Computed values

## a-SiO2 at a surface coverage of 4.1 OH/nm², reaction (O)2Zr(C5H5)(NMe2)* + H2O → (O)2Zr(C5H5)(OH)* + HNMe2 (co-reactant's ligand exchange; following O-H* + ZrCp(NMe2)3 → O-Zr(C5H5)(NMe2)2* + HNMe2 and then O-H* + O-Zr(C5H5)(NMe2)2* → (O)2Zr(C5H5)(NMe2)* + HNMe2; the grafted Zr is bonded to two O of the surface), 1.45 nm² surface cell
RPBE//r2SCAN+rVV10 results
remark: r2SCAN+rVV10 missed its lab check on barriers; a higher saddle may lie on the way; one patch of a glass that a learned potential made; the reference surface relaxed to a lower form
activation energy Ea measured from the adsorbed state: 0.74 eV
relative energy of the TS (separated reactants = 0): 0.40 eV
E(TS) − E(adsorbed products): 0.95 eV
overall barrier height including desorption, max(Ej − Ei) over all states i and later states j: 0.74 eV

## Ge(111) with one Br on each top Ge atom, etch step F2(g) → 2 F (together on the site's own Ge), with the surface's Ge-Ge (the named bond) and Ge-Ge (the named bond) parted, which frees GeBr2F2 (the first reaction of F2 near the Ge-Ge back bond of (*Ge)2GeBr2; once the site has reacted with 1 Br2), surface unit cell of 1.25 nm²
r2SCAN+rVV10 results
remark: this method missed its lab check on barriers; a higher saddle may lie on the way; an adsorbed atom starts beneath the surface; another bond may react more easily; includes the strain of a crowded layer; no saddle was found; the saddle covers only a later part of the step
barrier height measured from the initial state of the reaction path: 0.00 eV